A substitutional Os impurity at the Fe site (Os<sub>Fe</sub>) (13-fold site) in cubic Fe-Al compound Fe<sub>5</sub>Al<sub>8</sub> in I-43m, no. 217 (1 out of 10) was studied in PBEsol, where its density of states within about 0.4 eV of the Fermi energy equals 0.541 states/eV per atom, its degree of spin polarisation around E<sub>F</sub> equals -47.54 % and its highest spin moment of any atom equals 2.071 μ_B.
Within vdW-DF-C09, the (010) surface of LiC2HO2 in P-1 (4.7 Å film) is found to have a calculated E<sub>g</sub> of 2.78 eV.